| Crystal | Symmetry | System | Method | Density of states within about 0.2 eV of the Fermi level [states/eV per atom] |
|---|---|---|---|---|
| Si4TaTi2Zr | Cmmm | (001) plane strained biaxially by -0.75% | optB88-vdW | 0.561 |
| Ge2Si2TaTi | F222 | - | DFT (PBEsol) | 0.300 |
| TiNb2N3 | I4/mmm | - | r2SCAN meta-GGA | 0.455 |
| AgCuAl4 | P4/mmm | - | DFT (PBEsol) | 0.291 |